Simulation summary

crystal & space group & case & functional & result \\
\hline
LiNbO3-type ZnSnO3 & R3c & - & rigid-ion Morse (force field) & atomic volume 11.0 A^3/atom \\
TaIrGa$_{5}$ & P4/mmm & lattice parameters set to ZrIrGa$_{5}$ values & HSE06 hybrid DFT & theoretical VBM–CBM gap 0.00 eV \\
Ru4C2SSe & P-6m2 & - & r2SCAN meta-GGA & density of states within about 0.2 eV of the Fermi energy 0.591 states/eV per atom \\
Ca$_{4}$MgAg & P4/mmm & - & r²SCAN+SOC & atomic volume 33.0 A^3/atom \\
MgScZr & I4mm & - & r2SCAN meta-GGA & in-plane ρ$_{0}$ × λ (⊥ c) 17.83 10⁻¹⁶ Ω m²; ρ$_{0}$ × λ (∥ c) 39.65 10⁻¹⁶ Ω m² \\
La$_{3}$As$_{2}$Se & Immm & - & DFT (PBEsol) & formation energy from the elements -1.75 eV atom⁻¹ \\
Ru$_{2}$NiAl$_{3}$ & P$\bar{3}$m1 & at 7.5 GPa & r2SCAN meta-GGA & density of states within about 0.2 eV of the Fermi energy 0.208 states/eV per atom \\
Ba$_{2}$CdB$_{2}$O$_{6}$ & C2/m & - & r2SCAN meta-GGA & ε$_{s}$ 11.9 \\
CaLaIrCu & Amm2 & - & BLYP & density of states within about 0.2 eV of the Fermi energy 0.572 states/eV per atom; Fermi velocity averaged over the Fermi surface 4.028 10⁵ m/s \\
Na$_{2}$YBiO$_{4}$ & P2/m & - & DFT (PBEsol) & conduction-band effective mass 0.45 mₑ \\
Mg$_{4}$TeS$_{2}$Se & Pmm2 & - & optB88-vdW & elastic Debye temperature θ$_{D}$ 274.1 K \\
LaYCu2 & Fm-3m & - & DFT (PBEsol) & bulk modulus B$_{0}$ 68 GPa \\